According to B3LYP-D4/C-PCM, the first transition state in the aqueous cleavage of the Si-C bond of Si(OH)3-CH2OH (a cluster model of a low-k film, as made or after a plasma) by HF2⁻ (3 further explicit waters, etchant at 1 mol/L, associative path; at this point: Si-F forms) has a Si-C distance (bond to the leaving group) of 1.885 Å, a magnitude of the imaginary frequency of 150 cm-1, a Si-F distance (forming bond) of 2.276 Å and an angle between the forming bond and the bond to the leaving group of 83 degrees.